compound; space group; system; method; remark; result
hexagonal Al2CaPt3; P6/mmm; -; HSEsol; -; mean density of states in a window of roughly ±0.4 eV centred on EF 0.238 states/eV per atom
tetragonal MnSi2VY; I-4m2; neutral vanadium monovacancy (v_{V}), supercell of 25 atoms; r2SCAN+rVV10; doubtful; "mean density of states in a window of roughly ±0.4 eV centred on EF 0.429 states/eV per atom; DOS spin polarization near EF -14.84 %; total spin moment ms of the cell 6.715 Bohr magnetons; largest atomic spin magnetic moment 3.264 Bohr magnetons"
HfN; P63/mmc; neutral N vacancy, 36-atom cell, Hf-rich; PET-MAD-S 1.6 (machine-learned potential); -; ΔEf -0.12 eV
hexagonal Al3La3Si2Zn; P-62m; (10-10) face, 12.5 Å thin film; DFT-LDA; doubtful: it includes the strain energy of another functional's geometry; surface energy per unit area 1.17 J/m^2
BaIrSnGe; P4/nmm; (100) surface, 6.3 Å film; DFT-LDA; doubtful; mean density of states in a window of roughly ±0.2 eV centred on EF 0.466 states/eV per atom
triclinic CaGe2O5; P-1; C substituting for O (C_{O}) (site 4 of 5), 10% C doping; vdW-DF2; -; "total spin moment ms of the cell 2 Bohr magnetons; largest atomic spin magnetic moment 1.552 Bohr magnetons"
Sc3Ir2Zn; P4/mmm; (101) surface, 12.1 Å film; r2SCAN meta-GGA; -; "avg. NN distance rNN 2.702 Å; slab thickness d between the centres of the outermost atoms 10.89 Å; separation of the closest pair of atoms 2.561 Å"
tetragonal Pd2Pt9Sb; P4/mmm; Ag substituting for Pd (Ag_{Pd}), 1 out of 8; r2SCAN+rVV10+SOC; -; mean density of states in a window of roughly ±0.4 eV centred on EF 1.031 states/eV per atom